At the r2SCAN level, an N dangling bond (backed by two Si) with added H near the interface of Si3N4 on the polar faces of GaN (5.3 Å into the amorphous Si3N4 from interface 1, the Ga face, (0001), of GaN against Si3N4) (remark: one site in one model; shallow levels aren't counted; a lower structure may be missing; a form with H as a separate proton is probably lower) shows a charge state stable throughout the band gap of GaN of 0.00 e.